Simulation summary

- clean Si(001)-(2×1) under +3.0% biaxial strain, reaction PH3(g) → PH2* + H* (dissociative adsorption) at the two atoms of one dimer (bare Si and bare Si), lateral cell area of 2.51 nm²: RPBE//r2SCAN+rVV10 (remark: r2SCAN+rVV10 missed its lab check on barriers) activation barrier (from the adsorbed state) 0.60 eV, transition-state energy (relative to the separated reactants) -0.14 eV, reverse barrier 1.70 eV
- amorphous SiO2 with 4.1 OH/nm², reaction (O)2Hf(NEtMe)2* + H2O → (O)2Hf(NEtMe)(OH)* + HNEtMe (co-reactant's ligand exchange; following O-H* + Hf(NEtMe)4 → O-Hf(NEtMe)3* + HNEtMe and then O-H* + O-Hf(NEtMe)3* → (O)2Hf(NEtMe)2* + HNEtMe; the grafted Hf is bonded to two O of the surface), lateral cell area of 1.45 nm²: RPBE//r2SCAN+rVV10 (remark: r2SCAN+rVV10 missed its lab check on barriers; one patch of a glass that a learned potential made; the reference surface relaxed to a lower form) activation barrier (from the adsorbed state) 0.20 eV, transition-state energy (relative to the separated reactants) 0.01 eV, reverse barrier (from the adsorbed products) 0.61 eV, overall barrier (largest rise from any state to a later one, desorption included) 0.20 eV